Computed values

Calculations on SrCo2B2 (I4/mmm) with DFT-r2SCAN (remark: metallic, and in good metals electrons carry most of the heat) yield a bulk-to-shear modulus ratio of 1.46, a longitudinal sound velocity of 6.17 km s⁻¹, a S-wave velocity VS of 3.69 km s⁻¹, an average acoustic velocity of 4.08 km s⁻¹, a θD of 509 K and a minimum lattice thermal conductivity κ_min of 1.3 W/m·K.
With DFT-r2SCAN, we obtain for monoclinic CrO6SeSr (C2, no. 5) a separation of the two highest valence bands in the VBM spin channel of 0.20 eV.